Simulation summary

compound & case & theory & remark & quadrupole interaction constant C_Q of the ⁷¹Ga nucleus [MHz] \\
\hline
reduced-density amorphous InGaZnO$_4$ (ρ = 5.24 g cm⁻³) & Ga atom (bonded to 4 O at 1.81 to 1.88 Å) (the 4th highest in coupling of 4 such), defect-free, melt-quenched sample 3 & LAK on r2SCAN geometries & such values missed their lab check; a learned potential made the glass & -12.4 \\